DFT results

Calculations on famatinite Cu₃SbS₄ in I4̄2m with LDA yield a N(E) within ~0.4 eV of E_F of 0.296 states/eV per atom.

With BEEF-vdW, we obtain for tetragonal MgCuCd₂Se₄ in I4̄2m a N(E) within ~0.4 eV of E_F of 0.654 states/eV per atom.

Calculations on Zr2CrMn2Fe in C2/m with PBEsol (remark: doubtful) yield a N(E) within ~0.4 eV of E_F of 1.012 states/eV per atom, a degree of spin polarisation around E_F of 3.63 %, an isotropic shear modulus μ (Hill approximation) of 64.96 GPa, an E_VRH of 173.8 GPa, a highest Γ-point phonon frequency of the simulation cell of 334.2 cm⁻¹ and a largest local spin magnetic moment μ_spin of 1.247 Bohr magnetons.

Calculations on Ti3C2Ge in P63/mmc (+0.8% biaxial strain in the (0001) plane) with HSE06 yield a N(E) within ~0.4 eV of E_F of 0.259 states/eV per atom.

Calculations on δ-TiN with WC yield a N(E) within ~0.4 eV of E_F of 0.413 states/eV per atom.

With PBEsol, we obtain for orthorhombic Si₂CGe in Fmm2 a N(E) within ~0.4 eV of E_F of 0.102 states/eV per atom.

With HSE06+D3(BJ), we obtain for Cu2VS4 in P-42m a N(E) within ~0.4 eV of E_F of 0.488 states/eV per atom.

Calculations on monoclinic ZrTiN₂ in C2/m with SCAN+rVV10 yield a N(E) within ~0.4 eV of E_F of 0.384 states/eV per atom.

With mBEEF, we obtain for CoMn in Pm-3m a N(E) within ~0.4 eV of E_F of 0.757 states/eV per atom, a degree of spin polarisation around E_F of 63.32 % and a largest local spin magnetic moment μ_spin of 3.154 Bohr magnetons.

Calculations on tetragonal Co₈Al₃C in P422 (on the lattice of W8Al3C) with PBEsol+SOC yield a N(E) within ~0.4 eV of E_F of 1.475 states/eV per atom, a largest local spin magnetic moment μ_spin of 1.477 Bohr magnetons and a magnitude of the largest atomic orbital magnetic moment of 0.099 Bohr magnetons.

Calculations on HfTi2Ir9 in P-3m1 with LDA yield a N(E) within ~0.4 eV of E_F of 0.677 states/eV per atom and a mixing enthalpy with respect to Pm3̄m TiIr₃ and Pm3̄m HfIr₃ of 10.08 meV/atom.

Calculations on Ba2SrLa3Ca6 in I4mm with PBEsol yield a N(E) within ~0.4 eV of E_F of 1.500 states/eV per atom.

With PBEsol, we obtain for Mg6Tl2N in Fm-3m a N(E) within ~0.4 eV of E_F of 0.390 states/eV per atom.

With HSE06, we obtain for orthorhombic Fe₃PdB₂ in Fmm2 a N(E) within ~0.4 eV of E_F of 0.304 states/eV per atom, a degree of spin polarisation around E_F of -19.32 % and a largest local spin magnetic moment μ_spin of 3.184 Bohr magnetons.

Calculations on cubic Sc₃GaN in Pm3̄m with PBEsol yield a N(E) within ~0.4 eV of E_F of 0.425 states/eV per atom.

With LDA, we obtain for tetragonal PdAuSn₄ in P4/mmm a N(E) within ~0.4 eV of E_F of 0.478 states/eV per atom.